| Formula | Space group | System | Theory | Remark | Result |
|---|---|---|---|---|---|
| fully passivated Ge(100)-2×1 with one SH on each dimer atom along one side of the row and one H on each along the other | - | band of the Si-S stretch of S bonded to Ge and Si (one mode per cell) at the reacting site after the step S-H* + SiMe3(NMe2) → S-SiMe3* + HNMe2, simulation cell of 1.3 nm² | DFT (PBEsol) | the product may have lower forms | mean length of the stretching bonds 2.182 Å |
| the aqueous equilibrium [Pt(C2H7NO)(H2O)2]²⁺ ⇌ [Pt(C2H6NO)(H2O)2]⁺ + H⁺ | - | ligand, in any protonation state: ethanolamine | ωB97M-V/SMD//B3LYP-D4 with 12 explicit outer waters plus a DLPNO-CCSD(T) correction found without them | the same calculation in ωB97M-V/SMD missed its lab check; the method's mean absolute error on like measurements is 1.9 log units | pKa at 25 °C 1.6 |
| GB diffusion of C in fcc Ir, Σ9 (221)[1$\bar{1}$0] symmetric tilt boundary | - | - | DFT (PBEsol) | the same calculation in r2SCAN missed its lab check | energy of the substitutional C above the most stable state of C there 1.78 eV; energy of the interstitial C above the most stable state of C there 0.00 eV |
| the reactant complex of the gas-phase ligand exchange Ir(Me-amd)(CO)2 + Zn(C2H5)2 → Ir(C2H5)(CO)2 + Zn(Me-amd)(C2H5) | - | singlet; Me-amd: N,N'-dimethylacetamidinate | ωB97M-V//ωB97X-D3(BJ) | not checked against measurements | enthalpy at 298 K relative to the separated reactants -45.5 kJ/mol |
| O vacancy with added H near the amorphous HfO$_{2}$/amorphous SiO$_{2}$ interface | - | depth in a-HfO$_{2}$ = 2.7 Å, relative to interface 1 | hybrid DFT (HSE06) | one site in one model; includes a wider rearrangement of the stack; not checked against measurements | binding energy (positive if bound) relative to interstitial H 3.8 Å into the amorphous HfO2 (Fermi level at the CBM of amorphous HfO2) 0.54 eV |
| CaMgSi$_{2}$O$_{6}$ in non-crystalline form | - | reaction Mg-O + NH3 → Mg-NH2 + H-O of one molecule with one Mg-O bond, for one 1.97 Å Mg–O bond giving a low product, where the attacked Mg has 4 O nearest neighbours and the leaving O has 1 Si and 2 Mg at 112° and 125° to the bond | transition-state theory on r²SCAN+rVV10 | not checked against measurements; a learned potential made the glass; other bonds change too; includes the molecule's move from another atom, where it may react more easily; the attacked bond doesn't fully break; no tunnelling or back reaction | log10 of the prefactor in s⁻¹ (including the zero-point term, 25 °C) 14.1; log10 of the prefactor in s⁻¹ (including the zero-point term, 400 °C) 13.7; log10 of the prefactor in s⁻¹ (including the zero-point term, 900 °C) 13.6 |
| F-terminated m-HfO$_{2}$($\bar{1}$11) (18.3 F nm⁻²) | - | reaction Hf* + 4 F* + 3 Ga(NMe2)3(g) → Hf vacancy + HfF(NMe2)3(g) + 3 GaF(NMe2)2(g) at a top Hf atom (originally bonded to 6 F; already out on the surface, 6.3 Å from its lattice site), 1.31 nm² supercell with the surface rebuilt | HSE06-D3(BJ)//r²SCAN+rVV10 | r2SCAN+rVV10 missed its lab check on which materials etch; the last uptake includes an O atom's return to its site; the surface has many rebuilt forms, and lower ones may exist; the surface is metastable, as it has a lower form | overall reaction energy per atom removed 3.68 eV |
| β-gallium oxide | C2/m | pair made of Al on the Ga site and Si on the Ga site (Al$_\text{Ga}$–Si$_\text{Ga}$), charge +1, at a 6-fold site of Ga and a 4-fold site of Ga, Cs symmetry, local vibrational mode: the 2nd highest of 4 | PBEsol at r²SCAN's lattice | its lab check passed, but had no case like this | harmonic wavenumber 861 cm-1 |
| corundum (alumina) | - | Ir interstitial defect (Ir$_\text{i}$), charge -2, spin 1/2, about C1 symmetry, nucleus: Al with 6 O at 1.84 to 1.99 Å, 4.37 Å from the atom with the most spin | PBEsol on HSE06 geometries | a lower, rearranged state exists; the isotropic part lacks core polarization | isotropic ²⁷Al hyperfine coupling a 53.1 MHz; axial ²⁷Al hyperfine coupling b (A∥ = a + 2b) 2.86 MHz |
| Si(111), with one OH on each top Si atom | - | ordered monolayer of the silanetriol C8H20O3Si (O-H* + R-Si(OH)3 → O-Si(OH)2R* + H2O, R = octyl), coverage 3.13 molecules nm⁻², 2 per surface cell | rev-vdW-DF2 | the silanes aren't cross-linked | number of gauche bonds in the tails 0 per cell; mean number of bonds to the surface 1 per molecule; mean bond length from the molecule's Si to the surface's O 1.65 Å |
| clean monoclinic HfO$_{2}$(001) slab | - | C atom (bonded to H, 2 C and Hf; one of 5 alike) of intact adsorbed HfCp(NMe2)3, adsorbed at a surface density of 0.95 × 10¹⁴ per cm² | r²SCAN on r²SCAN+rVV10 geometries | the surface is metastable, as it has a lower form; partly dissociated, with a bond stretched by over 18%; a bond of the surface opens | Bader charge of C (ground state) -0.17 e; Bader charge of C (with the core hole, counting its charge) -1.29 e; adsorbate's gain of Bader electrons with the core hole (which overstates the charge transfer) 0.16; range of the initial-state C 1s shifts over the like atoms (highest less lowest) 0.11 eV |
| dissociation step [Mn(C$_{5}$H$_{7}$O$_{2}$)(H$_{2}$O)$_{4}$]⁺ = [Mn(C$_{5}$H$_{7}$O$_{2}$)(OH)(H$_{2}$O)$_{3}$] + H⁺ (aqueous) | - | ligand, in any protonation state: acetylacetonate | PBE0-D3(BJ)/SMD//B3LYP-D4 with 12 explicit outer waters | the same calculation in ωB97M-V/SMD missed its lab check; the method's mean absolute error on like measurements is 2.2 log units | pKa at 25 °C 7.7 |
| cubic trinickel silicide | Pm$\bar{3}$m | Rh on the Ni site (Rh$_\text{Ni}$) | DFT (r2SCAN) | not checked against measurements | solution energy (against bulk Rh and bulk Ni) 0.19 eV |
| clean GaN(10$\bar{1}$0) | - | N atom (in C6H16NSi; bonded to 2 C and Si, and to Ga of the surface) of reacted SiH3(NiPr2) (split into C6H16NSi (on Ga and N) and H (on Ga)), adsorbed at a surface density of 1.01 × 10¹⁴ per cm² | r²SCAN ΔSCF on r²SCAN+rVV10 geometries | not checked against measurements; other products may be lower | core-level N 1s binding-energy shift (relative to N bonded to 2 C and Si in gaseous SiH3(NiPr2)) 0.76 eV; initial-state part of the N 1s shift (relative to N bonded to 2 C and Si in gaseous SiH3(NiPr2)) 2.59 eV; final-state (screening) part of the N 1s shift (relative to N bonded to 2 C and Si in gaseous SiH3(NiPr2)) -1.83 eV |
| gaseous ZnHCl | - | name: chlorohydridozinc | binary-encounter-Bethe (BEB) theory on G0W0 levels//ωB97X-D3(BJ) | not checked against measurements | electron energy at the peak of the ionization cross section 76 eV |
| a free-standing (111) film of 4 cation layers cut from brookite (Pbca) TiO2 | - | indexed on a 9.2 × 5.4 × 5.1 Å cell, with 4 H2O taken up on each face per 74 Å² cell | PBEsol on r²SCAN+rVV10 geometries | not checked against measurements; sensitive to the arrangement of H | magnitude of the difference between its faces' vacuum levels 0.00 eV |
| single interstitial Mo atom in a-Sc$_{2}$O$_{3}$ | - | charge state +2, E$_{F}$ at midgap, averaged over the lowest-energy site of each cell | DFT (r2SCAN) | not checked against measurements; a learned potential made the glass; charge or spin leaves the guest in some cells | solution energy (against bulk Mo) 0.96 eV; solution energy (against a free Mo atom) -4.66 eV |
| parallel-stacked bilayer GaSe halfway between the AbbA BccB and AbbA CaaC stackings | - | 8 GPa pressure applied perpendicular to the layers, first letter is the lowest site, anion sites in capitals | DFT-LDA | not checked against measurements | energy (enthalpy) relative to AbbA BccB stacking 87.35 meV per unit cell; interlayer spacing between the facing atomic planes 2.606 Å |
| gaseous CuCl(PF3) | - | name: chloro(trifluorophosphine)copper | G0W0@ωB97X-D3(BJ)//ωB97X-D3(BJ) | not checked against measurements | binding energy of occupied level 13 (counted from the highest, with levels of like energy grouped) 24.0 eV; binding energy of occupied level 14 (counted from the highest, with levels of like energy grouped) 39.9 eV |
| reaction SiH3N(CH3)2* → N(CH3)2* + SiH3* on Si-terminated IrSi(011) (axes b < a < c) precovered with 7.6 Si per nm² | - | A = 1.57 nm² | harmonic transition-state theory on r²SCAN+rVV10//rev-vdW-DF2 | the same calculation in rev-vdW-DF2 missed its lab check on clean surfaces' barriers; may be too fast, as any rise to the separated fragments isn't counted | log10 of the forward rate constant in s⁻¹ (200 °C) 8.3; log10 of the forward rate constant in s⁻¹ (300 °C) 9.0; log10 of the forward rate constant in s⁻¹ (400 °C) 9.5; log10 of the reaction probability per collision from the gas (300 °C) -0.2 |
| polar orthorhombic Hf$_{0.5}$Zr$_{0.5}$O$_{2}$ (space group 29) with cation-site Tm at 12.5% and compensating O vacancies on 3.12% of the O sublattice | - | no applied stress, random alloy modelled by one Hf$_{14}$Zr$_{14}$Tm$_{4}$O$_{62}$ SQS, single-domain, axis convention: 1 the longest axis, 3 parallel to P on the fluorite-referenced branch | DFT-LDA | not checked against measurements; functionals disagree widely | piezoelectric constant d33 -1.9 pm/V; piezoelectric constant d33,f of a clamped film (along c) -1.72 pm/V |
| Sn substituting for W at the (112)[1-10] symmetric tilt grain boundary in C11b WSi2 | - | one solute atom per 0.82 nm² | DFT (r2SCAN) | not checked against measurements | segregation energy from a substitutional site in bulk WSi2 (negative if bound) (most stable site) -2.56 eV |
| a 6-layer stack of WS2 in AbA CaC AbA BcB AbA BcB stacking | - | sites lettered from the bottom, anions in capitals | rev-vdW-DF2 | not checked against measurements | valence band maximum relative to the vacuum above -5.386 eV; conduction band minimum relative to the vacuum above -4.345 eV |
| monoclinic ZrO2 | P21/c | Al on Zr's site next to C on O's site, charge +3, on the O site with 3 Zr at 2.05 to 2.16 Å, atom: Al with 4 O at 1.81 to 1.91 Å and 1 C at 1.94 Å, part of the defect | HSE06 ΔSCF on r²SCAN geometries | such values missed their lab check, which had only other elements | core-level Al 2p binding-energy shift (relative to Al on Zr's site at charge -1) -0.06 eV |